Computed values

Calculations on C on O's site next to Ti on Hf's site in monoclinic HfO2 [P21/c] (charge +1, spin 1/2, on the O site with 3 Hf at a mean 2.08 Å, about C1 symmetry, nucleus: Hf with 7 O at 2.02 to 2.34 Å, 3.12 Å from the atom with the most spin) with PBEsol on HSE06 geometries (remark: this charge is never the stable one) yield a N↑ − N↓ in the atom's Voronoi cell of 0.018 electrons.